- HfSi (Cmmm): DFT-PBEsol ΔE_f -0.54 eV per atom [lab value: HfSi (Pnma): formation enthalpy -34 kcal/mol (298 K, listed as formation energy)]
- Hg3MgO4 (Pm): DFT (LDA) (remark: doubtful: it includes the strain energy of another functional's geometry) ΔE_f -1.02 eV per atom
- CuLaSbO (P4/nmm): DFT-r2SCAN (remark: doubtful: it includes the strain energy of another functional's geometry) ΔE_f -1.87 eV per atom
- LaBiTi2O6 (P4/mmm): SevenNet-l3i5 (machine-learned potential) ΔE_f -2.61 eV per atom